According to r²SCAN+rVV10, a Cl atom (in Cl3OW; bonded to W, and to Ir of the surface; one of 3 alike) of reacted WOCl4 (split into Cl3OW (on Ir and O) and Cl (on Ir)) on Ir(111), with a quarter layer of O in fcc hollows (2×2) (coverage 0.98 per nm²) (remark: other products may be lower) has a bond length Cl-W of 2.39 Å, a bond length Cl-Ir (to the surface) of 2.49 Å and a height above the adsorbate-free surface's top heavy atom of 1.3 Å.
At the r²SCAN+rVV10 level, a Cl atom (bonded to W; one of 2 alike) of intact adsorbed WCl5 on O-precovered Ru(0001) (0.25 ML, hcp sites, 2×2) (coverage 0.99 per nm²) shows a bond length Cl-W of 2.32 Å and a height above the adsorbate-free surface's top heavy atom of 2.7 Å.